Si0.5Ge0.5(100)-(2×1) with its dimer atoms each bearing one H, etch step (*Ge)2(*SiH)GeH + Cl2(g) → (*Ge)2GeHCl + *SiHCl (Cl2 breaking the Ge-Si dimer bond), simulation cell with a 1.22 nm² cross-section parallel to the surface
functional: r2SCAN+rVV10
remark: one random arrangement of the alloy
germanium-chlorine distance in the transition-state geometry, for the bond that forms: 2.73 Å
silicon-chlorine distance in the transition-state geometry, for the bond that forms: 4.67 Å
r‡(Cl-Cl), bond cleaved in the reaction: 2.26 Å
germanium-silicon distance in the transition-state geometry, for the bond that breaks: 2.71 Å
lower bound on the magnitude of the transition-state imaginary frequency: 120 1/cm

Si(100)(2×1)-Cl, one Cl atop each dimer atom, etch step (*Si)GeCl3 + Cl(g) → *Si• + GeCl4(g) (Cl• breaking the last Ge-Si back bond, from the Ge side; once the site has reacted with 2 Cl2; Ge in place of the reacting Si atom), simulation cell with a 1.18 nm² cross-section parallel to the surface
functional: r2SCAN+rVV10
remark: includes the strain of a crowded layer
germanium-chlorine distance in the transition-state geometry, for the bond that forms: 2.92 Å
germanium-silicon distance in the transition-state geometry, for the bond that breaks: 2.63 Å
lower bound on the magnitude of the transition-state imaginary frequency: 162 1/cm

Ge(100)(2×1)-Cl, one Cl atop each dimer atom, etch step (*Ge)2GeCl2 + Cl2(g) → (*Ge)GeCl3 + *GeCl (Cl2 breaking the Ge-Ge back bond; once the site has reacted with 1 Cl2), simulation cell with a 1.28 nm² cross-section parallel to the surface
functional: r2SCAN+rVV10
remark: includes the strain of a crowded layer
Ge-Cl distance at the transition state (a bond that the reaction forms, shorter of two): 2.98 Å
Ge-Cl distance at the transition state (a bond that the reaction forms, longer of two): 4.41 Å
r‡(Cl-Cl), bond cleaved in the reaction: 2.09 Å
r‡(Ge-Ge), bond cleaved in the reaction: 2.75 Å
lower bound on the magnitude of the transition-state imaginary frequency: 31 1/cm